First-principles data

Calculations on the gas-phase abstraction Pt(CH3)2(cod) + H → Pt(cyclo[CH2CH2CHCHCH2CHCHCH])(CH3)2 + H2 (cod: 1,5-cyclooctadiene) with transition-state theory with Eckart tunneling on PBE0-D3(BJ)//ωB97X-D3(BJ) (remark: not checked against measurements) yield a log10(k$_{∞}$/cm³ molecule⁻¹ s⁻¹) at 100 °C of -11.2, a log10(k$_{∞}$/cm³ molecule⁻¹ s⁻¹) at 200 °C of -11.1, a log10(k$_{∞}$/cm³ molecule⁻¹ s⁻¹) at 300 °C of -10.9 and a log10(k$_{∞}$/cm³ molecule⁻¹ s⁻¹) at 400 °C of -10.8.

Calculations on the gas-phase protolysis WCl5 + N2H4 → W(NH2NH)Cl4 + HCl with transition-state theory with Eckart tunneling on r²SCAN-D4//ωB97X-D3(BJ) (remark: the same calculation in ωB97M-V missed its lab check on rates; a lower saddle may exist; a far lower saddle may exist; overstated, as the saddle lies below the reactants; strong spin-orbit coupling is left out) yield a log10(k$_{∞}$/cm³ molecule⁻¹ s⁻¹) at 100 °C of -10.6, a log10(k$_{∞}$/cm³ molecule⁻¹ s⁻¹) at 200 °C of -11.6, a log10(k$_{∞}$/cm³ molecule⁻¹ s⁻¹) at 300 °C of -12.3 and a log10(k$_{∞}$/cm³ molecule⁻¹ s⁻¹) at 400 °C of -12.7.